## BaPtSi3 in I4mm, No. 107
DFT-r2SCAN results
electronic density of states near the Fermi level (within about 0.2 eV): 0.328 states/eV per atom

## Cd2LiGe in F-43m, No. 216
PET-OMAD-S (machine-learned potential) results
remark: without LO-TO splitting
highest-frequency Γ mode without LO–TO splitting: 234 cm⁻¹

## CuAu-I ordered InGaAs2 in P-4m2, No. 115
DFT-HSE06 results
theoretical smallest direct gap: 0.725 eV
experiment: Ga0.5In0.5As (alloy, F-43m): band gap 0.81 eV

## cubic perovskite cesium lead chloride
CHGNet 0.3.0 (machine-learned potential) results
minimum optical phonon frequency ω_min at the Γ point (imaginary modes negative): -41.27 cm⁻¹

## Pb2Si3C4Ge in P3m1, No. 156
DFT (LDA) results
electronic density of states near the Fermi level (within about 0.2 eV): 0.152 states/eV per atom

## Na4BN2Cl in P4/mmm
DFT-PBEsol results
heat of formation: -0.70 eV atom⁻¹

## CdO (cadmium oxide), isolated sheet
DFT-HSE06 results
VBM depth below vacuum: 4.94 eV

## Li2Fe3B in P4332
DFT-PBE results
heat of formation: 0.07 eV atom⁻¹